Calculated properties

H-terminated Si(100)-(2×1) with one H per dimer atom, reaction Si-H* + AlMe2(OiPr) → Si-Me* + AlHMe(OiPr) (ligand's swap with surface hydrogen), 1.18 nm² cell / HSE06-D3(BJ)//r2SCAN+rVV10 (remark: not checked against measurements) / intrinsic activation energy (adsorbed state to transition state) 1.05 eV / E_TS relative to the separated reactants 0.37 eV / reverse barrier from the adsorbed products 0.83 eV / overall E_a (max. rise from any state to a later state, incl. desorption) 1.05 eV
clean Cu(111), reaction Hf(OtBu)4 → Hf(OtBu)3* + OtBu* (Hf(OtBu)4 = tetrakis(tert-butoxo)hafnium), 1.48 nm² cell / RPBE//r2SCAN+rVV10 (remark: r2SCAN+rVV10 missed its lab check on barriers; crowded by its periodic images) / barrier height measured from the adsorbed state 0.39 eV / TS energy relative to separated reactants 3.08 eV